Task: estimate the r²SCAN on HSE06 geometries result for Si on Hf's site next to interstitial H in HfSiO4 (space group I41/amd) (charge +2, spin 1/2, about C1 symmetry, nucleus: Si with 5 O at 1.68 to 1.92 Å and 1 Si at 2.51 Å, part of the defect, 3.18 Å from the atom with the most spin).
Answer: net unpaired spin inside the atomic Voronoi polyhedron -0.002 electrons

Q: What does r2SCAN give for an O atom (bonded to 2 In and 2 Zn at 2.02 to 2.08 Å) in indium zinc oxide (amorphous, 1 In per 2 Zn) (defect-free, melt-quenched sample 6) (remark: such values missed their lab check; a learned potential made the glass)?
A: The C_Q(¹⁷O) is 2.45 MHz and the quadrupolar asymmetry is 0.43.

Task: estimate the r²SCAN+rVV10 result for the band of the antisymmetric N-C stretch of CH3 bonded to N (mixed with the rock of CH3 bonded to N; the lower in wavenumber of 2 such; one mode per cell) at the reacting site after the step Hf(NMe2)4 → Hf(NMe2)3* + NMe2* on (2×2)-O/Ru(0001), 0.25 ML in hcp hollow sites (simulation cell of 1.0 nm²) (remark: not checked against measurements; the product may have lower forms).
Answer: out-of-plane IR intensity per cell 0.2 km/mol

Task: estimate the HSE06-D3(BJ)//r²SCAN+rVV10 result for the reaction O-H* + MoO2Cl2 → O-MoO2Cl* + HCl (first ligand exchange) on monoclinic HfO$_{2}$($\bar{1}$11) hydroxylated to 2.3 terminal OH/nm² and 2.3 bridging OH/nm², with 2.3 H$_{2}$O/nm² (simulation cell of area 1.31 nm²) (remark: not checked against measurements; other bonds change too).
Answer: overall reaction energy ΔE (isolated reactants → isolated products) -1.51 eV, reaction energy ΔE$_{r}$ before product desorption, referenced to the separated reactants -2.04 eV and energy required to desorb the gaseous product 0.53 eV

Q: What does r2SCAN give for oxygen vacancy near the HfO$_{2}$/Ge(001) interface (1.2 Å into the amorphous HfO2 from interface 1, the upper (001) face of Ge against HfO2, at a site bonded to 1 Ge + 1 Hf, Fermi level at the VBM of Ge, against O2 molecules) (remark: one site in one model; includes a wider rearrangement of the stack; the defect moves or rebonds away from this site; not converged with the cell's size; a lower structure may be missing; not checked against measurements)?
A: The defect formation energy E$_{f}$ for q = +2 is 0.27 eV.

Q: What does ωB97X-D3(BJ) give for the product complex (PC) of the gas-phase protolysis reaction PtF$_{6}$ + CH$_{3}$CH(CH$_{3}$)OH → Pt(CH$_{3}$CH(CH$_{3}$)O)F$_{5}$ + HF (triplet multiplicity)?
A: The platinum–fluorine distance for the bond that the reaction cleaves is 3.76 Å, the Pt-F Mayer bond order (bond broken by the reaction) is 0.03, the hydrogen–oxygen distance for the bond that the reaction cleaves is 2.94 Å, the H-O Mayer bond order (bond broken by the reaction) is 0.00, the Pt-O internuclear distance for the bond formed in going from reactants to products is 2.01 Å and the Pt-O MBO (bond formed on reaction) is 0.58.

Q: What does r2SCAN give for interstitial Ar in rutile GeO2 (space group P42/mnm)?
A: The net atomic charge of Ar from Bader analysis, defect charge state 0 is -0.09 e.

Q: What does ωB97M-V//r²SCAN+rVV10 give for the etch reaction 1/2 La2O3(s) + 3 HCl(g) + NH3(g) → LaCl3(NH3)(g) + 1.5 H2O(g) of bulk solid La$_{2}$O$_{3}$ (space group P-3m1) (remark: only r2SCAN+rVV10 has a lab check's verdict; the last uptake includes an O atom's return to its site)?
A: The overall reaction energy, normalised to the number of atoms removed is -0.63 eV.

Task: estimate the rev-vdW-DF2 result for atomic N at the stepped Ir(211) surface (N coverage 5.5 atoms/nm² (4 per cell), most weakly bound adatom at its most stable site, the rest staying adsorbed) (remark: metastable, as a structure with two adatoms bonded lies lower).
Answer: signed vertical distance of N above the clean slab's top atoms 1.33 Å, shortest d(N–Ir) 1.86 Å, d(N–N) to the nearest other atom of the adlayer 3.32 Å and N Bader charge -0.57 e

Q: What does r2SCAN give for vanadium aluminum carbide (V$_{2}$AlC) (space group P6$_{3}$/mmc, No. 194) (MAX phase, shear on the (10$\bar{1}$0) plane in the [$\bar{1}$2$\bar{1}$0] direction, all other stress components relaxed)?
A: The true (Cauchy) shear stress when sheared by 21% is 23.6 GPa, the true (Cauchy) shear stress when sheared by 24.5% is 24.6 GPa, the true (Cauchy) shear stress when sheared by 26.2% is 24.5 GPa and the true (Cauchy) shear stress when sheared by 28% is 23.6 GPa.

Q: What does rev-vdW-DF2 give for *CH$_{2}$CH(CH)O + *O → *CHCH(CH)O + *OH on Rh(100)?
A: The C–H distance in the transition state, breaking bond is 1.44 Å, the H-O bond length in the transition state (forming bond) is 1.24 Å, the magnitude of the TS imaginary frequency with the slab atoms held fixed is 1598 1/cm, the q$_{ads}$(TS), net Bader charge is -1.27 e and the ZPE difference between transition state and initial state is -0.15 eV.

Q: What does r2SCAN give for the nitrogen-phosphorus pair (N$_{i}$–P$_{N}$) in hexagonal gallium(III) nitride (charge -1, C1 symmetry, local vibrational mode: the highest of 3 found about its light atoms, shared by the defect's P and N)?
A: The harmonic ¹⁴N → ¹⁵N isotope shift for the defect N atom is -23.7 1/cm.

Q: What does r²SCAN ΔSCF on r²SCAN+rVV10 geometries give for an O atom (bonded to O and In of the surface) of adsorbed atomic O on In$_{2}$O$_{3}$(111) (bixbyite, clean surface) (surface concentration Γ = 0.56 nm⁻²) (remark: a bond of the surface opens)?
A: The binding energy E$_{b}$ of the oxygen 1s level with respect to the vacuum level of the surface without adsorbates (calibrated to one measured line) is 535.68 eV, the XPS chemical shift of O 1s from the substrate component is 0.74 eV, the O 1s BE shift from the substrate line (initial-state part only) is 0.11 eV and the final-state (screening) contribution to the O 1s binding energy shift from the substrate line is 0.63 eV.

Q: What does G0W0@ωB97X-D3(BJ)//ωB97X-D3(BJ) give for gaseous MoF3Cl3 (name: trichlorotrifluoromolybdenum) (remark: not checked against measurements)?
A: The binding energy of the occupied level numbered 7 from the HOMO, degenerate sets counted once is 15.0 eV, the binding energy of the occupied level numbered 8 from the HOMO, degenerate sets counted once is 15.5 eV, the binding energy of the occupied level numbered 9 from the HOMO, degenerate sets counted once is 15.8 eV, the binding energy of the occupied level numbered 10 from the HOMO, degenerate sets counted once is 15.8 eV, the binding energy of the occupied level numbered 11 from the HOMO, degenerate sets counted once is 16.4 eV and the binding energy of the occupied level numbered 12 from the HOMO, degenerate sets counted once is 17.2 eV.

Task: estimate the result of a mean-field microkinetic model on optB88-vdW//rev-vdW-DF2 (worse than guessing on published processes) for thermal atomic layer deposition of Cu on Cu(111) using [CuCl]3 and Al(CH$_{3}$)$_{3}$ (doses: 10 Pa for 2 s then 100 Pa for 10 s, with 5 s purges) (remark: this model missed its lab check; growth may be false or begin too cold, as the functionals may put it too far downhill; saturation is unsure, as dense layers rebuild the surface; unlimited, CVD-like growth from an endless supply of gas, with solid C favoured).
Answer: net GPC (Cu, 400 °C) 62 atoms/nm²

Task: estimate the r2SCAN result for one impact of a neutral 25 eV Ar atom on Si(100)-(2×1), with one OH and one H on each dimer, and every OH on the same side of the row, after 3.4 exchanges per nm² of OH for Cl (incident along the normal, on a line that passes 1.39 Å from Cl 1.9 Å above the top and 1.74 Å from Si 0.1 Å below the top, slab at 0 K, at the moment of the greatest force on the projectile) (remark: not checked against measurements; one trajectory, not a mean).
Answer: potential energy change ΔE$_{pot}$ from the resting slab and far-off projectile 6.32 eV